Simulation summary

Crystal, Symmetry, Case, Method, Lowest optical phonon at the zone centre (negative if imaginary) [cm⁻¹]
ordered W0.5Mo0.5S2, -, "2D sheet, biaxial strain ε∥ = +1.5%", GFN1-xTB (tight binding), 112.2
CaReH9, P63/mmc, -, PET-OMat-S+D3(BJ) (machine-learned potential), -36.04
delta-titanium mononitride, -, -1.5% isotropic strain within the (001) plane, GFN1-xTB (tight binding), 250.3
TlCaF3, Pm-3m, on the lattice of CsCaF3, PET-OMat-S (machine-learned potential), -44.63
CdHgSTe, R3m, -, MACE-MPA-0 (machine-learned potential), 22.96
delafossite copper indium oxide, -, "biaxially strained by +1.6% in the (11-20) plane, cell otherwise fixed", SevenNet-l3i5 (machine-learned potential), 117.4
L12 Ni3Ge, -, with the lattice vectors of Ni3Si, MACE-MPA-0 (machine-learned potential), 185.4
trigonal AlGa2AsSb2, #156, +0.5% isotropic strain within the (0001) plane, DFT (PBEsol), 40.87